HfCo4Zn (F-43m) / r²SCAN / states at the Fermi level per eV per atom of its element (Hf 5d): 0.46 / states at the Fermi level per eV per atom of its element (Co 3d): 1.40 / states at the Fermi level per eV per atom of its element (Zn 3d): 0.013